{"formula": "ordered In0.5Al0.5Sb", "sg": "R3m, #160", "case": "external pressure of 2 GPa", "xc": "HSE06@PBE", "theoretical min. direct gap [eV]": 1.077}
{"formula": "O5TiW", "sg": "Pm, #6", "case": "lattice parameters set to HfWO5 values", "xc": "DFT-PBE", "theoretical min. direct gap [eV]": 1.630}